Calculations on BeZnS2 (space group R3m) (+1% biaxial strain in the (0001) plane) with MACE-MPA-0 (machine-learned potential) yield an elastic strain energy of 1.745 meV/atom and a mean in-plane stress σ∥ (positive = tensile) of 1.597 GPa.

Calculations on Zn2SSe (space group R3m) (+1.5% uniaxial strain along [1-100]) with PET-OMAD-S+D3(BJ) (machine-learned potential) yield an elastic strain energy of 1.271 meV/atom and a tension-positive uniaxial stress of 1.331 GPa.

Calculations on AlSc2Y3N6 (space group Cm) (ε_biax = +0.8% in the (100) plane) with DFT (PBEsol) yield an elastic strain energy of 1.778 meV/atom and a mean in-plane stress σ∥ (positive = tensile) of 2.963 GPa.

Calculations on CaSrLi8B4O12 (space group P2/m) (+1.5% shear, axes [001] and [010]) with MACE-MPA-0 (machine-learned potential) yield an elastic strain energy of 0.226 meV/atom and a τ of 0.454 GPa.

Calculations on AlGa2BAs4 (space group P3m1) (ε = -4.5% along [1-100], all other strain components zero) with PET-OMAD-S (machine-learned potential) yield an elastic strain energy of 17.52 meV/atom and a tension-positive uniaxial stress of -6.286 GPa.

With DFT-LDA, we obtain for Sn2NiCu5 (space group Pmm2) (ε = +2.4% along [001], all other strain components zero) (remark: doubtful) an elastic strain energy of 3.688 meV/atom.

Calculations on ordered Si0.5Ge0.5 (space group R3m) (ε_biax = +0.8% in the (0001) plane) with GFN1-xTB (tight binding) yield an elastic strain energy of 1.397 meV/atom and a mean in-plane stress σ∥ (positive = tensile) of 1.206 GPa.

Calculations on HfGe4SiN8 (space group R3m) (under biaxial strain of +1.6% in the (10-10) plane, other dimensions fixed) with r2SCAN meta-GGA yield an elastic strain energy of 8.698 meV/atom and a mean in-plane stress σ∥ (positive = tensile) of 8.698 GPa.

With PET-OMat-S (machine-learned potential), we obtain for NiPtCo2Fe4 (space group Amm2) (uniaxial strain ∥ [100]: -2.4%) (remark: doubtful: it relaxed to a cell whose proportions differ from the given one's by over 8%) an elastic strain energy of -1.163 meV/atom and a tension-positive uniaxial stress of 0.555 GPa.

Calculations on Ti3Zr2HfN6 (space group Cm) (ε_biax = +3% in the (001) plane) with MACE-MPA-0 (machine-learned potential) yield an elastic strain energy of 28.76 meV/atom and a mean in-plane stress σ∥ (positive = tensile) of 13.44 GPa.

With PET-OMat-S (machine-learned potential), we obtain for BaTeF6 (space group Fdd2) (uniaxial strain ∥ [010]: +2%) an elastic strain energy of 0.245 meV/atom and a tension-positive uniaxial stress of 0.389 GPa.

With DFT-LDA, we obtain for AlCuSSe (space group R3m) (ε_biax = -2.25% in the (11-20) plane) an elastic strain energy of 8.521 meV/atom and a mean in-plane stress σ∥ (positive = tensile) of -3.091 GPa.